Computed values

ωB97M-V//r2SCAN+rVV10 predicts that the etch step *Hf + *NH2 + HCl(g) + H2O(g) → *Hf-Cl + H2O(g) + NH3(g) (HCl turning NH2 into NH3, with H2O as the proton's relay) on aminated m-HfO2(001) with 3.8 bridging NH2 and 3.8 bridging OH per nm² (periodic surface cell, 1.06 nm² in area) (remark: not checked against measurements; a better way to the gas may need less; the surface is metastable, as it has a lower form) has a desorption energy of both gaseous products of 1.64 eV.